[GGA-PBE] Al1 As1 Ga1 N1 [Pmc21]: formation energy = -0.43 eV/atom
[GGA-PBE] PdPt3Ge4 [Pm]: formation energy = -0.47 eV/atom
[SCAN] TaSe4 [P4/mcc]: formation energy = -0.52 eV/atom
[PW91] Nb1 Rb3 Se4 [I-42m] (remark: doubtful: it includes the strain energy of another functional's geometry): formation energy = -1.09 eV/atom